{"compound": "HfZr2In", "space_group": "P4/mmm", "method": "r²SCAN", "electrons per atom (filled shells, In 5p)": 2.3, "band centre from the Fermi level (filled shells, In 5p) [eV]": -2.70}